free-standing HfO2 slab (parent phase: polar orthorhombic Pca21, orientation: (110), cation layers: 8), polar axis c, with 3 × (O added as a peroxide) on each face per 36 Å² cell by r²SCAN+rVV10 (remark: not checked against measurements) -> mean bond length of peroxide O bound to 3 cations (at the face with the higher vacuum level) 2.14 Å, mean Bader charge of peroxide O bound to 3 cations (at the face with the higher vacuum level) -0.78 e